Q: What does r²SCAN+rVV10 give for Hf5Te4(100) on top of cubic carbon(110)?
A: The shortest interatomic distance across the interface is 2.14 Å.

Q: What does r²SCAN+rVV10 give for dihafnium silicide (101) on top of aluminum nitride (11-20), lattice match 2?
A: The shortest interatomic distance across the interface is 1.86 Å and the interfacial dipole is -0.0447 eV.

Task: estimate the r²SCAN+rVV10 result for NbRh3(100) on top of germanium(100).
Answer: shortest interatomic distance across the interface 2.47 Å and interfacial dipole 0.140 eV

Q: What does r²SCAN+rVV10 give for zirconium diboride (10-11) on top of aluminum antimonide (110)?
A: The shortest interatomic distance across the interface is 2.10 Å and the interfacial dipole is -0.235 eV.

Q: What does r²SCAN+rVV10 give for silica(001) (P4_12_12) on top of aluminum fluoride (01-12)?
A: The shortest interatomic distance across the interface is 1.67 Å and the interfacial dipole is -0.721 eV.

Task: estimate the r²SCAN+rVV10 result for hexagonal carbon(0001) on top of sodium chloride (100).
Answer: shortest interatomic distance across the interface 3.45 Å and interfacial dipole -0.191 eV

Q: What does r²SCAN+rVV10 give for P-3m1 Ag2F(10-10) on P63mc InN(11-20)?
A: The shortest interatomic distance across the interface is 2.11 Å and the interfacial dipole is -0.126 eV.

Q: What does r²SCAN+rVV10 give for niobium carbide (100) on top of boron phosphide (100)?
A: The shortest interatomic distance across the interface is 1.54 Å and the interfacial dipole is -1.05 eV.

Task: estimate the r²SCAN+rVV10 result for ditantalum nitride (10-10) on top of iron diphosphide (010).
Answer: shortest interatomic distance across the interface 2.35 Å and interfacial dipole -0.938 eV

Q: What does r²SCAN+rVV10 give for niobium arsenide (001) on top of lead sulfide (100)?
A: The shortest interatomic distance across the interface is 2.47 Å and the interfacial dipole is -0.0169 eV.

Task: estimate the r²SCAN+rVV10 result for MgAg(110) on top of zinc fluoride (110).
Answer: shortest interatomic distance across the interface 1.98 Å and interfacial dipole -0.883 eV

Task: estimate the r²SCAN+rVV10 result for dimolybdenum nitride (001) on top of tetragonal germanium dioxide (100).
Answer: shortest interatomic distance across the interface 2.03 Å and interfacial dipole -2.23 eV

Task: estimate the r²SCAN+rVV10 result for I4/mmm TiAl3(001) on F-43m ZnS(100), fit 2.
Answer: shortest interatomic distance across the interface 2.58 Å and interfacial dipole 0.0430 eV

Q: What does r²SCAN+rVV10 give for Ir4Si5(001) on top of hexagonal gallium nitride (10-10)?
A: The shortest interatomic distance across the interface is 1.74 Å and the interfacial dipole is -0.0729 eV.

Q: What does r²SCAN+rVV10 give for cadmium fluoride (111) on top of zinc selenide (111)A, lattice match 2?
A: The shortest interatomic distance across the interface is 2.03 Å.

Task: estimate the r²SCAN+rVV10 result for bismuth(0001) on top of lutetium tantalate (010).
Answer: shortest interatomic distance across the interface 3.20 Å and interfacial dipole -0.181 eV

Q: What does r²SCAN+rVV10 give for Pmmn CuTe(001) on Fm-3m NaCl(100)?
A: The shortest interatomic distance across the interface is 3.43 Å and the interfacial dipole is -0.0495 eV.

Q: What does r²SCAN+rVV10 give for Co2MnSi(110) on top of lanthanum gallate (100)?
A: The shortest interatomic distance across the interface is 1.89 Å and the interfacial dipole is 0.995 eV.

Task: estimate the r²SCAN+rVV10 result for aluminum(100) on top of strontium hydride bromide (001).
Answer: shortest interatomic distance across the interface 3.63 Å and interfacial dipole 0.167 eV

Task: estimate the r²SCAN+rVV10 result for indium(001) on top of SrMg2As2(10-11), lattice match 4.
Answer: shortest interatomic distance across the interface 2.83 Å and interfacial dipole 1.14 eV

Q: What does r²SCAN+rVV10 give for titanium monoboride (001) on top of silicon(100)?
A: The shortest interatomic distance across the interface is 1.97 Å and the interfacial dipole is -0.838 eV.

Task: estimate the r²SCAN+rVV10 result for lithium fluoride (100) on top of silicon(111), lattice match 2.
Answer: shortest interatomic distance across the interface 1.80 Å

Q: What does r²SCAN+rVV10 give for Im-3m Ta(110) on Pm-3m SrTiO3(100)?
A: The shortest interatomic distance across the interface is 2.11 Å and the interfacial dipole is 0.912 eV.

Task: estimate the r²SCAN+rVV10 result for pentatitanium trisilicide (10-10) on top of aluminum nitride (10-10).
Answer: shortest interatomic distance across the interface 2.02 Å and interfacial dipole 0.0161 eV